Calculated properties

## intermetallic CaMgIn3 (I-4m2, tetragonal)
r²SCAN results
plasma energy: 4.49 eV
root mean square (RMS) electron velocity on the Fermi surface: 9.70 ×10⁵ m/s
λ × ρ0: 24.4 ×10⁻¹⁶ Ω m²
smallest intraband plasma frequency: 3.27 eV
highest plasma frequency ωp in any direction: 4.99 eV
ρλ product along the best axis: 20.1 ×10⁻¹⁶ Ω m²

## intermetallic VZn (P2_1/m, monoclinic)
r²SCAN results
plasma energy: 1.96 eV
root mean square (RMS) electron velocity on the Fermi surface: 1.90 ×10⁵ m/s
λ × ρ0: 27.1 ×10⁻¹⁶ Ω m²
smallest intraband plasma frequency: 1.21 eV
highest plasma frequency ωp in any direction: 2.86 eV
ρλ product along the best axis: 13.6 ×10⁻¹⁶ Ω m²

## LaYCu2Ge2 (lanthanum yttrium copper germanide) (P-3m1, trigonal)
r²SCAN results
plasma energy: 2.34 eV
root mean square (RMS) electron velocity on the Fermi surface: 3.99 ×10⁵ m/s
λ × ρ0: 41.2 ×10⁻¹⁶ Ω m²
smallest intraband plasma frequency: 1.59 eV
highest plasma frequency ωp in any direction: 2.63 eV
ρλ product along the best axis: 34.8 ×10⁻¹⁶ Ω m²

## Ga (Cmce)
r²SCAN results
plasma energy: 5.34 eV
root mean square (RMS) electron velocity on the Fermi surface: 11.3 ×10⁵ m/s
λ × ρ0: 21.8 ×10⁻¹⁶ Ω m²
smallest intraband plasma frequency: 2.71 eV
highest plasma frequency ωp in any direction: 7.49 eV
ρλ product along the best axis: 11.9 ×10⁻¹⁶ Ω m²

## intermetallic Zn6Ga12Sn (R-3m, rhombohedral)
r²SCAN results
plasma energy: 6.06 eV
root mean square (RMS) electron velocity on the Fermi surface: 8.46 ×10⁵ m/s
λ × ρ0: 12.1 ×10⁻¹⁶ Ω m²
smallest intraband plasma frequency: 6.05 eV
highest plasma frequency ωp in any direction: 6.08 eV
ρλ product along the best axis: 11.6 ×10⁻¹⁶ Ω m²

## V7S8 (vanadium sulfide) (C2, monoclinic)
r²SCAN results
plasma energy: 0.66 eV
root mean square (RMS) electron velocity on the Fermi surface: 0.58 ×10⁵ m/s
λ × ρ0: 77.8 ×10⁻¹⁶ Ω m²
smallest intraband plasma frequency: 0.51 eV
highest plasma frequency ωp in any direction: 0.72 eV
ρλ product along the best axis: 68.9 ×10⁻¹⁶ Ω m²

## BaAu2Si (barium gold silicide) (Pm, monoclinic)
r²SCAN results
plasma energy: 2.89 eV
root mean square (RMS) electron velocity on the Fermi surface: 6.42 ×10⁵ m/s
λ × ρ0: 43.9 ×10⁻¹⁶ Ω m²
smallest intraband plasma frequency: 1.03 eV
highest plasma frequency ωp in any direction: 3.88 eV
ρλ product along the best axis: 28.3 ×10⁻¹⁶ Ω m²

## Nb4SnC2As (P-6m2, hexagonal)
r²SCAN results
plasma energy: 4.75 eV
root mean square (RMS) electron velocity on the Fermi surface: 5.19 ×10⁵ m/s
λ × ρ0: 12.6 ×10⁻¹⁶ Ω m²
smallest intraband plasma frequency: 3.46 eV
highest plasma frequency ωp in any direction: 5.28 eV
ρλ product along the best axis: 10.3 ×10⁻¹⁶ Ω m²